Calculated properties

Crystal  Symmetry  System  Theory  Remark  Initial-state In 3d core-level shift (CLS) in binding energy vs. pristine bulk, mean over 3 atoms 2.4 Å from the defect centre [eV]  Initial-state shift in In 3d core-electron binding energy (ΔCEBE) from its perfect-crystal value, for a single atom 2.8 Å from the defect center [eV]  Initial-state P 2p core-level shift (CLS) in binding energy vs. pristine bulk, mean over 3 atoms 4.0 Å from the defect centre [eV]  Initial-state P 2p core-level shift (CLS) in binding energy vs. pristine bulk, mean over 4 atoms 4.1 Å from the defect centre [eV]  Initial-state P 2p core-level shift (CLS) in binding energy vs. pristine bulk, mean over 3 atoms 4.4 Å from the defect centre [eV]
zinc-blende InP  F-43m  C on P's site next to interstitial H, charge 0  r2SCAN  such values missed their lab check, which had only other elements; one k-point can split like atoms by about 0.3 eV  -0.27  0.67  0.21  -0.05  -0.13